Simulation summary

1. individual Zr atom on a free-standing 1H-MoS2 membrane with a hole of one Mo atom and the six S atoms bonded to it: RPBE on r2SCAN+rVV10 geometries (remark: not checked against measurements; the saddle is unconfirmed; may not be converged; the empty opening is metastable; leaving the opening costs more) out-of-plane migration barrier through the layer from the landing site 0.41 eV
2. AlMe2(OiPr) adsorbed on Si(100)-(2×1), with one Cl on each dimer atom, associative (non-dissociative) adsorption at 0.85 nm⁻²: ωB97M-V//r2SCAN+rVV10 (remark: not checked against measurements; counts from the monomer, though the vapour can be largely dimers; at best metastable, as a reacted form is lower in r2SCAN+rVV10) E_ad (negative values indicate attraction to the surface) -0.53 eV
3. bare W(110) slab, reaction HfCl4 → HfCl3* + Cl* at a full inhibitor layer of methanethiol (bound by MeSH → CH3S* + ½ H2; 8.1 per nm²), less one molecule per cell,, 1.48 nm² supercell: rev-vdW-DF2//r2SCAN+rVV10 (remark: not checked against measurements; a higher saddle may lie on the way; a lower path may exist; an unconfirmed saddle; other bonds change too; the inhibitors move aside, over an unknown barrier; the reference layer relaxed to a lower form) saddle-point energy relative to the isolated reactants -0.46 eV, change in transition-state energy due to the inhibitor (inhibited − uninhibited, most favorable site on each) 2.16 eV
4. the Al adatom on Al-terminated D022 Al3Nb(101), ideal cut, lowest-energy termination: PBEsol (remark: not checked against measurements; this ideal face wouldn't be stable in equilibrium) effective formation energy at 300 °C relative to the stoichiometric bulk crystal 0.37 eV
5. amorphous indium gallium zinc oxide (In:Ga:Zn = 1:1:4 in atomic ratio) with interstitial oxygen: r2SCAN (remark: a learned potential made the glass; not checked against measurements, and a related check on crystals missed) site-to-site variation (standard deviation) of the 0/-2 defect level 0.26 eV, SD over sites of the (0/-2) CTL above the VBM 0.24 eV
6. gaseous PhNHMe⁺, doublet, cation of: N-methylaniline: ωB97X-D3(BJ) largest bonded C–C distance 1.439 angstrom
7. the gas-phase dissociation TiCl(NMe2)2 → Ti(NMe2)2 + Cl: ωB97M-V//ωB97X-D3(BJ) (remark: not checked against measurements) D_0 5.15 eV
8. hydroxylated monoclinic ZrO2(-111) surface (4.5 bridging OH/nm²), surface O atom (bonded to Zr, and to Zr of the adsorbate; accepting an H bond from O; 0.3 Å above the adsorbate-free surface's top heavy atom) beside the adsorbed product of the step O-H* + ZrCp(NMe2)3 → O-Zr(C5H5)(NMe2)2* + HNMe2, at a coverage of 0.75/nm²: r2SCAN+rVV10 (remark: the product may have lower forms) bond length d(O-Zr) 2.03 angstrom, interatomic distance of the O-Zr bond (substrate to adsorbate) 1.93 angstrom, d(H···A) of the H-bond accepted from O 2.09 angstrom
9. wurtzite AlN with Gd on 16.7% of the cation sites, (0001) film at +2% biaxial strain, one quasi-random Al40Gd8N48 cell, uniform polarization reversal through the layered hexagonal structure: r2SCAN (remark: not checked against measurements) polarization switching barrier 315.3 meV per formula unit, ΔE between final and initial polarization states, E_final − E_initial, with dopants kept on their original sites 4.8 meV per formula unit
10. gas-phase reaction P(CH3)3 → P(CH3)2 + CH3: CCSD(T)//PBE0-D3(BJ) enthalpy change for the reaction at 298 K 305.5 kJ mol⁻¹
11. *H2O → *OH + *H on the N/Ti-terminated TiN(100) facet: RPBE//rev-vdW-DF2 activation energy from the adsorbed reactant 0.46 eV, transition-state energy referenced to the vapor-phase reactant 0.27 eV
12. the gas-phase dissociation HfCl2(OMe) → HfCl(OMe) + Cl: CCSD(T)//ωB97X-D3(BJ) (remark: not checked against measurements; the spin-orbit correction may lower a closed shell slightly too much) D_0 4.98 eV
13. monoclinic hafnium(IV) oxide, point defect Ta_i, +2 charge state, S = 1/2, symmetry close to C1: DD-PBE0 on HSE06 geometries total spin population on the Hf atoms 0.23 electrons, total spin population on the O atoms 0.28 electrons, total spin population on the Ta atoms 0.49 electrons
14. C2H4 adsorbed on Si-terminated NbSi2(10-12): rev-vdW-DF2 minimum adsorbate–surface C–Si distance 1.94 angstrom, longest C-H bond length in the adsorbate 1.13 angstrom, adsorbate C–C bond length 1.56 angstrom
15. gas-phase dissociative electron attachment e⁻ + CoMe(CO)4 → Co(CO)4⁻ + CH3: PBE0-D3(BJ)//ωB97X-D3(BJ) (remark: not checked against measurements; the double hybrid and the other functionals disagree) thermochemical onset at 0 K -0.98 eV
16. Co at the Σ5 (210)[001] symmetric tilt grain boundary in fcc Rh, 1.24 solute atoms per nm²: PBEsol (remark: the same calculation in r2SCAN missed its lab check) E_seg at the most stable site (reference: most stable site in bulk Rh, negative = bound) -0.27 eV